DFT results

With WC, we obtain for triclinic Sc3YS8 in P1, triclinic (remark: doubtful: it includes the strain energy of another functional's geometry) a mixing enthalpy with respect to C2/m YS2 and C2/m ScS2 of 10.73 meV/atom.